{"formula": "SrRuNiSi2", "sg": "I-4m2", "xc": "r2SCAN", "c-axis resistivity–mean free path product [10⁻¹⁶ Ω m²]": 16.62}
{"formula": "Ni4BP", "sg": "P4/mmm", "xc": "r2SCAN", "c-axis resistivity–mean free path product [10⁻¹⁶ Ω m²]": 6.213}
{"formula": "IrO2", "sg": "P42/mnm", "case": "-1.5% uniaxial strain along [001]", "xc": "r2SCAN", "c-axis resistivity–mean free path product [10⁻¹⁶ Ω m²]": 16.77, "ΔE vs. the undeformed cell [meV per atom]": 3.848, "uniaxial tensile stress (negative in compression) [GPa]": -7.676}
{"formula": "CuSn2Sb", "sg": "R-3m", "case": "in the AuSn2Sb lattice", "xc": "PBEsol", "c-axis resistivity–mean free path product [10⁻¹⁶ Ω m²]": 7.726}
{"formula": "CuGaSn", "sg": "P4/nmm", "xc": "r2SCAN", "c-axis resistivity–mean free path product [10⁻¹⁶ Ω m²]": 11.78}
{"formula": "MgNi2AuN", "sg": "P4/mmm", "xc": "r2SCAN", "c-axis resistivity–mean free path product [10⁻¹⁶ Ω m²]": 10.43}
{"formula": "PdNiSn4", "sg": "P4/mmm", "case": "in the PdAuSn4 lattice", "xc": "r2SCAN", "c-axis resistivity–mean free path product [10⁻¹⁶ Ω m²]": 14.94}
{"formula": "CaCu2Ag2", "sg": "I4/mmm", "xc": "r2SCAN", "c-axis resistivity–mean free path product [10⁻¹⁶ Ω m²]": 11.85}
{"formula": "Ni2In3", "sg": "P-3m1", "xc": "PBEsol", "c-axis resistivity–mean free path product [10⁻¹⁶ Ω m²]": 18.73}
{"formula": "TiTaHfRu3", "sg": "P3m1", "case": "in the TiTaNbRu3 lattice", "xc": "r2SCAN", "c-axis resistivity–mean free path product [10⁻¹⁶ Ω m²]": 12.78}
{"formula": "Pd2GaAl2", "sg": "P-3m1", "xc": "PBEsol", "c-axis resistivity–mean free path product [10⁻¹⁶ Ω m²]": 21.69}
{"formula": "InNiSn", "sg": "P4/nmm", "xc": "r2SCAN", "c-axis resistivity–mean free path product [10⁻¹⁶ Ω m²]": 20.53}
{"formula": "MoGe", "sg": "P4/nmm", "xc": "PBEsol", "c-axis resistivity–mean free path product [10⁻¹⁶ Ω m²]": 27.90}
{"formula": "ordered Sr0.5Ca1.5Li", "sg": "P4mm", "case": "in the SrCa3Zn2 lattice", "xc": "PBEsol", "c-axis resistivity–mean free path product [10⁻¹⁶ Ω m²]": 16.93}
{"formula": "LaAu2ZnGe2", "sg": "P-3m1", "xc": "r2SCAN", "c-axis resistivity–mean free path product [10⁻¹⁶ Ω m²]": 14.59}
{"formula": "LaAuZn2Sn", "sg": "I4mm", "xc": "r2SCAN", "c-axis resistivity–mean free path product [10⁻¹⁶ Ω m²]": 17.59}